Calculated properties

PW91 predicts that a neutral Si monovacancy (V_Si) in LiBSiO4 (#82) (35-atom cell) has a net magnetic moment of the simulation cell (spin only) of 4 Bohr magnetons and a largest atomic spin magnetic moment of 0.822 Bohr magnetons.

r2SCAN+D4 predicts that a neutral N monovacancy (V_N) (site 4 of 4) in MgZnSi2N4 (#4) (32-atom cell) has a net magnetic moment of the simulation cell (spin only) of 1 Bohr magnetons and a largest atomic spin magnetic moment of 0.155 Bohr magnetons.